- solid Fe(tBu-amd)2, molecular crystal, space group Aea2, 2 formula units per primitive cell: r2SCAN+rVV10//rev-vdW-DF2 (remark: the same calculation in rev-vdW-DF2 missed its lab check on differences between like compounds; melting and decomposition are ignored; a very soft mode may overstate the entropy and pressure) log10 of the vapor pressure in Pa (100 °C) 1.0